First-principles data

| compound | symmetry | case | method | density of states within about 0.4 eV of the Fermi level [states/eV per atom] |
|---|---|---|---|---|
| Ca4Ag2ZnGa | R-3m | - | PBEsol | 0.638 |
| orthorhombic Ba₂Al₄Si₃Ge | C222, No. 21 | substitutional Sb impurity at the Si site (5-fold site), 1/9 substitution | r2SCAN-L | 0.357 |
| trigonal Ag₈Cu | P3̄m1, No. 164 | neutral Cu antisite on the Ag site (site 4 of 4), 36-atom host supercell | PBEsol | 0.265 |
| Hf2WSi3C6 | P3m1 | - | N12 | 0.210 |